Simulation summary

Compound & Space group & Functional & Result \\
\hline
Ti-Ni-Al compound TiNi$_4$Al$_3$ & I4/mmm & r2SCAN meta-GGA & electronic density of states near the Fermi level (within about 0.2 eV) 0.401 states/eV per atom \\
Pt-Cu-Ga-Al compound PtCuGaAl & F-43m & MACE-MPA-0 (machine-learned potential) & ΔH$_f$ -0.5 eV/atom \\